Within r2SCAN, BiNbO4 in Cmc21 (+0.75% uniaxial strain along [010]) is found to have a min. optical phonon freq. at Γ (imag. as negative) of -110.2 cm⁻¹, a mean clamped-ion dielectric constant of 5.881 and a zero-frequency electronic refractive index (directional average) of 2.425.
MgLi3Sc8 in Cm was studied in LDA, where its DOS within ~0.4 eV of E_F equals 1.405 states/eV per atom.
SnLaAg in P63/mmc was studied in PBEsol+SOC, where its DOS within ~0.2 eV of E_F equals 0.313 states/eV per atom.
Within r2SCAN, LaZrCo2Si2 in P-3m1 (-3% biaxial strain in the (0001) plane) is found to have a lattice constant a of 4.024 angstrom, a unit cell dimension c of 7.348 angstrom, a ρ of 6.514 g/cm3, a nearest-neighbor distance averaged over all atoms of 2.526 angstrom, a maximum first-shell Zr–neighbour separation r_max of 2.786 angstrom and a strain perpendicular to the (0001) plane of 3.195 %.